Calculated properties

Crystal, Case, Theory, Remark, net growth per cycle (GPC) of N at 200 °C [atoms/nm²], net growth per cycle (GPC) of Ti at 200 °C [atoms/nm²], net growth per cycle (GPC) of N at 300 °C [atoms/nm²], net growth per cycle (GPC) of Ti at 300 °C [atoms/nm²], net growth per cycle (GPC) of N at 400 °C [atoms/nm²], net growth per cycle (GPC) of Ti at 400 °C [atoms/nm²]
"thermal ALD of TiN on N/Ti-terminated TiN(100) from TiCpCl3, then (CH3)3CNH2", "doses: 10 Pa for 2 s then 100 Pa for 10 s, with 5 s purges", a mean-field microkinetic model on optB88-vdW//rev-vdW-DF2 (worse than guessing on published processes), "this model missed its lab check; the model lacks some of a nitride's states, so a lack of growth may be false; the model has no sink for the precursor's carbon, so any that stays limits growth; no growth of TiN, with solid C favoured; that may be false, as this functional puts deposition too far uphill", 0.00, 0.00, 0.00, 0.00, 0.046, 0.046